Computed values

BN (F4̄3m), lattice N atom given an initial recoil energy, 32.6 eV transferred to an atom coordinated to 4 B, single event, 184 atoms per cell, 0 K, initial momentum along [-0.08 -1 -0.75], 33° off the direction to a bonded atom, N lying 2.5 Å downrange at a lateral offset of 0.4 Å
functional: r²SCAN molecular dynamics
number of vacant B sites left: 0.00
number of vacant N sites left: 1
number of atoms left out of place (interstitial, shifted or on another element's site): 2
number of atoms that took a like atom's site: 0.00
final distance of the struck atom from its site: 2.2 Å